HSE06 gives interstitial H in amorphous In-Ga-Zn oxide (In:Ga:Zn = 5:1:3) (168-atom sample no. 5) (remark: a learned potential made the glass; the activation energy is too high, to judge by measurements) a long-range E_m from the lowest-energy site in the +1 charge state of 1.67 eV.